Calculated properties

1. the reaction Rh(EtCp)(chd)* → Rh(cyclo[CH2CHCHCHCHCH])(EtCp)* + H* on Rh(111) precovered with 7.6 CO per nm², 1.57 nm² cell, chd: 1,3-cyclohexadiene: harmonic transition-state theory on optB88-vdW//rev-vdW-DF2 (remark: the same calculation in rev-vdW-DF2 missed its lab check on clean surfaces' barriers; any barrier to entering the layer is left out; may be too fast, as any rise to the separated fragments isn't counted) log10 of the reactive sticking probability at 300 °C, assuming no blocking by the layer 0.0
2. reaction Ru(chd)(CO)3* → Ru(cyclo[CH2CHCHCHCHCH])(CO)3* + H* on Ru(10-15) precovered with 11.8 H per nm², 1.69 nm² cell, chd: 1,3-cyclohexadiene: harmonic transition-state theory on r²SCAN+rVV10//rev-vdW-DF2 (remark: the same calculation in rev-vdW-DF2 missed its lab check on clean surfaces' barriers; may be too fast, as any rise to the separated fragments isn't counted) log10 of the reactive sticking probability at 300 °C, assuming no blocking by the layer 0.0
3. decomposition of surface-bound N₂O to surface-bound NO and N on Mo(110) with 10.7 coadsorbed CO per nm², 1.12 nm² cell: harmonic transition-state theory on RPBE//rev-vdW-DF2 (remark: the barrier may be too high, as the path starts above the reactants' lowest state; any barrier to entering the layer is left out) log10 of the reactive sticking probability at 300 °C, assuming no blocking by the layer -9.6
4. (CH₃)₂NNH₂* → CH₃N(CH₂)NH₂* + H* on Ir(111) with 2.5 Me-amd per nm², 1.61 nm² cell, Me-amd: N,N'-dimethylacetamidinate: harmonic transition-state theory on rev-vdW-DF2 (remark: this method missed its lab check on clean surfaces' barriers; any barrier to entering the layer is left out; may be too fast, as any rise to the separated fragments isn't counted) log10 of the reactive sticking probability at 300 °C, assuming no blocking by the layer -2.9